First-principles data

formula & case & theory & remark & result \\
\hline
self-trapped holes (a peroxide at charge +2) in amorphous Ga-Zn oxide (Ga:Zn = 1:1) & charge +2, as a peroxide ion, with O bonded to Ga at 1.93 Å, Zn at 2.01 Å, and O bonded to Ga at 1.91 Å, Zn at 1.97 Å & DFT-r2SCAN & a learned potential made the glass; the holes would rather be in the valence band & distance between the two bonded oxygen atoms 1.484 Å; highest local vibrational mode frequency of the defect (harmonic, frozen host) 865 cm⁻¹; avg. Bader charge per atom of that O -0.70 e \\
nitrogen incorporated in place of oxygen in an amorphous oxide of In, Ga and Zn in the atomic ratio 2:1:3 & site: O, original coordination: 2 Zn (1.88, 1.92 Å) + 1 In (2.04 Å), Fermi level: CBM, reference states: ½N$_2$ and ½O$_2$ & HISS & a learned potential made the glass; not checked against measurements, and a related check on crystals missed; a single hole may be bound too weakly; one site in one model & formation energy in charge state 0 4.58 eV \\